Computed values

HSE06 predicts that Hf2TiSiGe in Cm has a density of states within about 0.4 eV of the Fermi level of 0.432 states/eV per atom and an energy of mixing from Hf2TiSi2 and Hf2TiGe2 in the C2/m structure of 0.792 meV/atom.